Calculated properties

| Crystal | Symmetry | Case | Method | Volume [Å³ per atom] |
|---|---|---|---|---|
| Mg2TiSiN4 | Pm | - | TM | 11.5 |
| vanadium chromium germanide (V$_{3}$Cr$_{3}$Ge$_{2}$) | No. 155 | +0.8% biaxial strain parallel to (0001) | PBEsol | 12.3 |
| La2BiAs | P4/mmm | - | PBEsol | 31.9 |
| palladium nickel germanide (Pd$_{5}$NiGe$_{4}$) | No. 6 | -0.75% uniaxial strain parallel to [100] | r2SCAN | 15.6 |
| indium gallium aluminum nitride (InGa$_{2}$Al$_{3}$N$_{6}$) | No. 156 | -1.5% biaxial strain parallel to (0001) | PBEsol | 11.3 |
| Rh2CoNiAl4 | P4mm | - | PET-OMat-S (machine-learned potential) | 12.7 |
| CdPd$_{2}$Ag intermetallic | No. 225 | - | LDA | 15.5 |
| K2CdGeSe3S | P2 | - | HSE06 | 27.6 |